Calculations on Y2TeSeF2 in C2/m (+0.5% biaxial strain in the (010) plane) with GLLB-SC yield a calculated band gap of 1.92 eV.
Calculations on Ga₂Al₂N₃As in P3m1 (+3% biaxial strain parallel to (0001), zero out-of-plane strain) with DFT-HSE06 yield a calculated band gap of 0.00 eV.
With M06, we obtain for LiBiOSe in P4/nmm (-2.25% biaxial strain parallel to (001), zero out-of-plane strain) a calculated band gap of 3.18 eV.
With DFT-HSE06, we obtain for KRhO₂ in P6₃/mmc a calculated band gap of 3.23 eV.
With DFT-PBEsol, we obtain for Na₂TiO₃ in Imm2 a calculated band gap of 3.49 eV.
Calculations on Cu₂SiO₃ in Cmc2₁ (under biaxial strain of -0.8% in the (100) plane) with CAM-B3LYP yield a calculated band gap of 6.09 eV.
With DFT-HSE06, we obtain for TaZrCGe in P-6m2 a calculated band gap of 0.00 eV.
Calculations on Ru4SnN2O in P-6m2 with HSE12s yield a calculated band gap of 0.00 eV.